Calculated properties

1. Cu8O2SSe in F-43m: DFT-PBEsol ρ 5.523 g/cc, avg. NN distance rNN 1.889 Å, lattice parameter a 9.219 Å, average distance from S to its 4 nearest neighbors 2.130 Å, average distance from Se to its 4 nearest neighbors 2.182 Å
2. OS7Sn4 in P1: DFT-PBE ρ 4.570 g/cc, avg. NN distance rNN 2.404 Å, lattice parameter a 5.774 Å, unit cell dimension b 6.221 Å, lattice parameter c 7.237 Å, average distance from O to its 3 nearest neighbors 2.210 Å
3. Al4AsP3 in P-43m: DFT-PBEsol ρ 2.722 g/cc, avg. NN distance rNN 2.384 Å, lattice parameter a 5.520 Å, average distance from As to its 4 nearest neighbors 2.430 Å, average distance from P to its 4 nearest neighbors 2.377 Å
4. In3Al2GaP3As3 in Cm: DFT-PBEsol ρ 4.525 g/cc, avg. NN distance rNN 2.469 Å, lattice parameter a 7.051 Å, unit cell dimension b 12.21 Å, lattice parameter c 7.099 Å, lattice angle β of the conventional cell 109.3 deg
5. H2NaRb in P4/mmm: DFT-PBE ρ 2.119 g/cc, avg. NN distance rNN 2.784 Å, average distance from Na to its 6 nearest neighbors 2.787 Å, average distance from Rb to its 6 nearest neighbors 2.787 Å
6. Na8O10SeTe in P1: DFT-PBE ρ 3.661 g/cc, avg. NN distance rNN 2.071 Å, lattice parameter a 5.733 Å, unit cell dimension b 5.765 Å, lattice parameter c 8.542 Å, average distance from Te to its 6 nearest neighbors 1.991 Å
7. Al3AuCo2CuIn3 in Pm: DFT-PBE ρ 7.662 g/cc, avg. NN distance rNN 2.533 Å, lattice parameter a 5.266 Å, unit cell dimension b 4.269 Å, lattice parameter c 7.748 Å, lattice angle β of the conventional cell 90.15 deg
8. OS3Zn4 in P-43m: DFT-PBE ρ 4.310 g/cc, avg. NN distance rNN 2.176 Å, lattice parameter a 5.241 Å, average distance from O to its 4 nearest neighbors 2.077 Å, average distance from S to its 4 nearest neighbors 2.341 Å